Simulation summary

At the r²SCAN+rVV10 level, a free-standing α-PbO₂-type (Pbcn) TiO₂(001) slab with 5 cation layers (hkl relative to a 4.5 Å × 5.5 Å × 4.9 Å cell, unpassivated) (remark: not checked against measurements) shows a surface stress along the 4.54 Å cell edge (tensile positive) of 0.65 N/m, an in-plane surface stress normal to the 4.54 Å lattice vector (positive = tensile) of 0.58 N/m and an abs. shear surface stress (along the 4.54 Å cell axis) of 0.00 N/m.